Computed values

GeSi4C5 in I-4, on the lattice of SnSi4C5 by DFT (PBE) → hole mass (harmonic mean over directions) 0.452 m_e
GdGa₂AlO₆ in Cm by DFT (PBEsol) (remark: doubtful) → hole mass (harmonic mean over directions) 2.304 m_e
KNaTiF₆ in F4̄3m by DFT (PBE) (remark: doubtful) → hole mass (harmonic mean over directions) 5.051 m_e
tungsten(IV) telluride (WTe₂), freestanding sheet, -3% uniaxial strain along the shortest lattice vector by SCAN (remark: doubtful) → hole mass (harmonic mean over directions) 0.398 m_e
Si₂GeO₆ in C222, +1% (001) biaxial strain by r2SCAN meta-GGA (remark: doubtful) → hole mass (harmonic mean over directions) 2.791 m_e
Mg₄SSe₂Te in P3m1 by AM05 → hole mass (harmonic mean over directions) 0.516 m_e
PbVO3 in P4mm, +2.25% biaxial strain in the (001) plane by r2SCAN meta-GGA (remark: doubtful) → hole mass (harmonic mean over directions) 7.808 m_e
GaAlSeS in P3m1 by optB88-vdW → hole mass (harmonic mean over directions) 0.400 m_e